Computed values

formula	space group	system	method	remark	result
GdSeO$_{3}$Cl	Pnma, orthorhombic	nitrogen on the oxygen site (2-fold site), 1 out of 12	DFT-PBEsol	-	total spin magnetic moment of the cell 29 Bohr magnetons; largest local spin magnetic moment μ$_{spin}$ 6.870 Bohr magnetons
CoRh3Cu4Al8	Imm2	-	DFT-HSE06	doubtful: it includes the strain energy of another functional's geometry	E$_{mix}$ (ref. RhCuAl$_{2}$ and CoCuAl$_{2}$, both Cmme) 4.182 meV per atom
La$_{3}$AuAl$_{3}$Si$_{2}$	P$\bar{6}$2m, hexagonal	-	DFT-PBEsol	-	C$_{33}$ 156.1 GPa; C$_{44}$ 72.97 GPa; Poisson's ratio ν$_{H}$ in the Hill approximation 0.311; isotropic aggregate V$_{P}$ 4.475 km s⁻¹; polycrystalline transverse sound velocity 2.345 km s⁻¹; Debye temperature derived from elastic moduli 279.1 K
In$_{7}$GaSe$_{6}$S$_{2}$	P1, triclinic	neutral indium vacancy (site 4 of 7), 32-atom supercell, referenced to the pure elements	r2SCAN+rVV10	doubtful: it includes the strain energy of another functional's geometry	defect formation energy 2.6 eV